TiN(111) slab capped by a complete layer of NH in place of the next N plane, O atom (bonded to O, and to Ti of the surface; one of 2 alike) of intact adsorbed O3, coverage 1.08 × 10¹⁴ cm⁻²; PBEsol ΔSCF on r²SCAN+rVV10 geometries (remark: its lab check passed, but had no case like this; an idealized termination; at best metastable, as a reacted form is lower; a bond of the surface opens); BE(O 1s) relative to the Fermi edge with single-line experimental calibration: 531.25 eV
acid hydrolysis of the Si–O bond in SiF₃-OGa(OH)₂(H₂O) (gallium silicate cluster model) with H₃O⁺ in aqueous solution, associative attack at 1 molar etchant, with 3 more water molecules included explicitly; PBE0-D3(BJ)/SMD//B3LYP-D4 (remark: this method missed its lab check; the metal has fewer neighbors than in many solids, so may react far more easily than its film; the metal may hold too few waters; forms with a further bridge, which can be much lower, were left out); maximum Gibbs energy rise from the reactants or any minimum to a later transition state at 25 °C: 42.8 kJ/mol; log10(k_Eyring/s⁻¹) per bond at 25 °C with 1 mol/L etchant: 5.3
capacitor at V = 0 (film: wurtzite Al₀.₈₆Sc₀.₁₄N (0001), both electrodes: TaN (111) with Ta termination), 8 cation layers thick, ordered alloy with zigzag minority-cation chains, rocksalt TaN strained to match the film, abrupt interfaces, single domain, layers numbered from the interface the polarization points away from; r²SCAN+rVV10 (remark: not checked against measurements; an electrode reconstructed); out-of-plane polar shift between the cation and anion sublattices at cation layer 1: 0.53 Å; out-of-plane polar shift between the cation and anion sublattices at cation layer 2: 0.56 Å; out-of-plane polar shift between the cation and anion sublattices at cation layer 3: 0.56 Å; out-of-plane polar shift between the cation and anion sublattices at cation layer 4: 0.56 Å; out-of-plane polar shift between the cation and anion sublattices at cation layer 5: 0.56 Å; out-of-plane polar shift between the cation and anion sublattices at cation layer 6: 0.56 Å
MoBr₃ on Si-terminated Mo₅Si₃(110); rev-vdW-DF2 (remark: this method missed its lab check); adsorption energy (negative values indicate binding): -5.29 eV; formation energy E_f with respect to solid molybdenum and gaseous HBr and H₂: -4.41 eV
HCOOH on Me-amd-precovered Rh(111) (2.5 Me-amd/nm²), 1.57 nm² cell, Me-amd: N,N'-dimethylacetamidinate; RPBE//rev-vdW-DF2 (remark: the same calculation in rev-vdW-DF2 missed its lab check on clean surfaces); adsorption energy (negative values indicate binding): -0.19 eV
(001)-oriented anatase TiO₂ after surface hydroxylation (4.7 × 10¹⁴ terminal OH groups/cm²), C atom (in C11H24N3Zr; bonded to 3 H and N; one of 6 alike) of reacted ZrCp(NMe2)3 (turned into C11H24N3Zr (with H from the slab, on O)), coverage 0.78 × 10¹⁴ cm⁻²; HSE06 ΔSCF on r²SCAN+rVV10 geometries (remark: its lab check passed, but had no case like this; the real surface's full reconstruction is left out; other products may be lower); C 1s core ionization energy (relative to the vacuum level of the surface with no adsorbate, calibrated using one experimental peak): 290.67 eV
Ga₂O₃ with an amorphous structure, O atom (neighbours Ga at 1.90 Å (which has 4 O), Ga at 1.93 Å (4 O), Ga at 1.96 Å (5 O); 2.3 Å from the defect) at an O vacancy holding one H (charge +1; as H on metal; the missing O was bonded to 3 Ga; nearest metals Ga at 1.9 Å, Ga at 1.9 Å, Ga at 2.2 Å, Ga at 3.2 Å and Ga at 3.4 Å); LAK on r²SCAN geometries (remark: such values missed their lab check; a learned potential made the glass); oxygen-17 quadrupolar coupling C_Q: 4.86 MHz; asymmetry parameter of the nuclear quadrupole interaction: 0.28
a Ga dangling bond (backed by three N) near the interface of SiO2 on the polar faces of GaN, 0.7 Å into the GaN from interface 1, the Ga face, (0001), of GaN against SiO2, total charge 0, reaction: Ga• + HCl → Ga-Cl + H; HISS (remark: one path at one site in one model; the released atom ends up bonded, not free; an end point may not be fully relaxed; the path dips below its start; not checked against measurements); EFS − EIS: 0.52 eV
cubic yttrium oxide, Sn on the Y site (Sn_Y), charge 0, spin 1/2, on the Y site with 6 O at a mean 2.28 Å, about S6 symmetry, nucleus: Y with 6 O at 2.28 to 2.29 Å, 5.3 Å from the atom with the most spin, mean of 6 alike; HSE06 (remark: this charge is never the stable one; the isotropic part lacks core polarization); isotropic hyperfine constant a of yttrium-89: -1.78 MHz; axial component b of the ⁸⁹Y hyperfine tensor (where A∥ = a + 2b): -0.05 MHz
amorphous In-Ga-Zn-O (In:Ga:Zn = 1:4:1), In atom (bonded to 5 O; 3.09 Å from the defect) at interstitial H (charge -1; as H on metal; nearest metals Ga at 1.6 Å, Zn at 1.8 Å, Ga at 2.8 Å, Ga at 2.9 Å and In at 3.1 Å); HSE06 on r²SCAN geometries (remark: such values missed their lab check, which had only other elements; a learned potential made the glass; usually not the lowest form at this charge; includes a lasting rearrangement of the glass; the sign means little, as η is near 1); nuclear quadrupole interaction constant C_Q(¹¹⁵In): -138 MHz
amorphous Ga-Zn mixed oxide with a molar Ga-to-Zn ratio of 5:1, O atom (bonded to 3 Ga; 3.90 Å from the defect) at interstitial H (charge +1; as a hydroxyl; nearest metals Ga at 2.4 Å, Ga at 2.5 Å, Ga at 2.5 Å, Zn at 3.0 Å and Ga at 3.1 Å); HSE06 on r²SCAN geometries (remark: such values missed their lab check; a learned potential made the glass); oxygen-17 quadrupolar coupling C_Q: 6.30 MHz
16-formula-unit anatase TiO₂ cell containing 1 La_Ti and 1 Cl_O, most favorable arrangement found, P1 symmetry, no external stress, a ≤ b in the ideal anatase frame; PBEsol (remark: not checked against measurements; the cell is polar, so this may be a frozen ferroelectric's response; includes local shifts around the defects); P_ionic from formal oxidation states: 11.8 μC/cm²
amorphous In-Ga mixed oxide with a molar In-to-Ga ratio of 3:1, O atom (bonded to 2 In and 1 Ga; 3.80 Å from the defect) at interstitial H (charge -1; as a hydroxyl; nearest metals Ga at 2.4 Å, In at 2.4 Å, In at 2.5 Å, In at 2.7 Å and In at 3.5 Å); r2SCAN (remark: such values missed their lab check; a learned potential made the glass; metals trap two of the electrons, and in HSE06 such forms are almost never as stable as charge +1; includes a lasting rearrangement of the glass); oxygen-17 quadrupolar coupling C_Q: 5.22 MHz; asymmetry parameter of the nuclear quadrupole interaction: 0.88
zirconium diboride (P6/mmm), Cr diffusion via vacancies, occupying the Zr lattice site, associated with a missing Zr atom; optB86b-vdW on r²SCAN geometries (remark: not checked against measurements; may not be converged with the cell's size); impurity–vacancy binding energy (positive if attractive): 0.36 eV
β-Si3N4(0001) with 6.0 NH2 and 6.0 NH per nm², reaction Al-N-H* + AlCl3 → Al-N-AlCl2* + HCl (next cycle's ligand exchange; following N-H* + AlMe3 → N-AlMe2* + CH4 and then N-AlMe2* + NH3 → N-AlMe(NH2)* + CH4 and then N-AlMe(NH2)* + NH3 → N-Al(NH2)2* + CH4; the grafted Al is bonded to one N and two NH2 of the surface), 1.50 nm² cell; HSE06-D3(BJ)//r²SCAN+rVV10 (remark: r2SCAN+rVV10 missed its lab check on barriers); activation energy Ea measured from the adsorbed state: 0.91 eV; ETS relative to the separated reactants: -1.99 eV; backward barrier from an intermediate: 0.19 eV; overall ΔE‡ including the desorption step (greatest rise from any state to any that follows it): 1.75 eV
silicon, substitutional Be (Be_Si), charge -1, spin 1/2, about Cs symmetry, nucleus: Si with 1 Be at 2.21 Å and 3 Si at 2.35 to 2.38 Å, 3.64 Å from the atom with the most spin, mean of 2 alike; r²SCAN on HSE06 geometries (remark: probably depends on the cell's size; the isotropic part lacks core polarization); ²⁹Si a_iso: -10.8 MHz; ²⁹Si anisotropic hyperfine parameter b (with A∥ = a + 2b): -3.46 MHz
NH(ads) on Ir(100), slab area 1.19 × 10⁻¹⁴ cm² per cell; r²SCAN+rVV10//rev-vdW-DF2; E_f per adsorbate at 0.8 nm⁻² (average, referenced to NH₃(g) and H₂(g)): -0.33 eV; E_f per adsorbate at 3.4 nm⁻² (average, referenced to NH₃(g) and H₂(g)): -0.31 eV; E_f per adsorbate at 5.0 nm⁻² (average, referenced to NH₃(g) and H₂(g)): -0.09 eV; E_f per adsorbate at 6.7 nm⁻² (average, referenced to NH₃(g) and H₂(g)): 0.02 eV; E_f per adsorbate at 8.4 nm⁻² (average, referenced to NH₃(g) and H₂(g)): 0.08 eV; E_f per adsorbate at 10.1 nm⁻² (average, referenced to NH₃(g) and H₂(g)): 0.12 eV
gaseous PI2, name: phosphorus diiodide; G0W0@ωB97X-D3(BJ)//ωB97X-D3(BJ) (remark: not checked against measurements); vertical ionization energy from occupied level 7 (counted from the HOMO, degenerate levels as one): 11.9 eV; vertical ionization energy from occupied level 8 (counted from the HOMO, degenerate levels as one): 12.7 eV; vertical ionization energy from occupied level 9 (counted from the HOMO, degenerate levels as one): 17.4 eV; vertical ionization energy from occupied level 10 (counted from the HOMO, degenerate levels as one): 18.2 eV; vertical ionization energy from occupied level 11 (counted from the HOMO, degenerate levels as one): 21.5 eV; vertical ionization energy from occupied level 12 (counted from the HOMO, degenerate levels as one): 22.9 eV
Nb₄N₃ (I4/mmm), Si diffusion via vacancies, occupying the Nb lattice site, associated with a missing Nb atom; PBEsol on r²SCAN geometries (remark: not checked against measurements); impurity–vacancy binding energy (positive if attractive): 0.58 eV
Pt_2 cluster on the hydroxylated (-111) surface of monoclinic HfO₂ with 2.3 nm⁻² terminal OH and 2.3 nm⁻² bridging OH, best structure from the search, no reaction with the substrate; rev-vdW-DF2 (remark: the same calculation in r2SCAN+rVV10 missed its lab check; rests on an intact structure that is metastable against reacting with the surface); average adatom–adatom binding energy per atom of the cluster, isolated-adatom reference (positive = attractive): -0.38 eV; detachment energy of one atom to an isolated adatom: -0.77 eV; per-atom energy with the bulk metal as zero: 2.54 eV
interstitial O near the interface of Al2SiO5 on GaN(0001), 5.4 Å into the GaN from interface 2, the N face, (000-1), of GaN against Al2SiO5, bonded to 4 Ga at charge +2, bonded to 3 Ga at charge -2; HSE06 (remark: one site in one model); total spin magnetization in charge state -1: 1 μB; nearest-neighbor distance of the O atom, to Ga, charge state -1: 1.806 Å; IAO charge of the O atom, charge state -1: -0.71 e; largest atomic Hirshfeld spin population, on N, charge state -1: 0.53 μB
gaseous Zn(dmp)2, name: bis(3-dimethylaminopropyl)zinc; G0W0@ωB97X-D3(BJ)//ωB97X-D3(BJ) (remark: not checked against measurements); vertical ionization energy from occupied level 8 (counted from the HOMO, degenerate levels as one): 12.6 eV; vertical ionization energy from occupied level 9 (counted from the HOMO, degenerate levels as one): 13.3 eV; vertical ionization energy from occupied level 10 (counted from the HOMO, degenerate levels as one): 13.8 eV; vertical ionization energy from occupied level 11 (counted from the HOMO, degenerate levels as one): 13.9 eV; vertical ionization energy from occupied level 12 (counted from the HOMO, degenerate levels as one): 14.1 eV; vertical ionization energy from occupied level 13 (counted from the HOMO, degenerate levels as one): 14.2 eV
beta-silicon carbide, Co in an interstitial position (Coᵢ), charge state +1, 2 unpaired electrons; r2SCAN; cobalt–silicon separation for the 4th to 6th closest neighbouring silicon atoms: 2.37 Å; Co–Si stretching force constant for the 4th to 6th nearest Si atoms: 3.4 eV/Å²
gas-phase dissociative ionization e⁻ + W(CO)5(NMe3) → W(CO)5⁺ + NMe3 + 2 e⁻; ωB97M-V//ωB97X-D3(BJ) (remark: not checked against measurements; far from the other functionals); thermodynamic threshold energy at 0 K: 9.45 eV